thermal ALD of iridium from cyclopentadienylbis(ethylene)iridium(I) and O2 on Ir(111), doses: 10 Pa for 2 s then 100 Pa for 10 s, with 5 s purges by a mean-field microkinetic model on r2SCAN+rVV10//rev-vdW-DF2 (worse than guessing on published processes) (remark: this model missed its lab check; the model has no sink for the precursor's carbon, so any that stays limits growth; no growth of Ir, with solid C favoured; that may be false, as this functional puts deposition too far uphill; a gap in growth may be false, as a full layer can jam in the model) => net growth per cycle (GPC) of Ir at 300 °C 0.00 atoms/nm²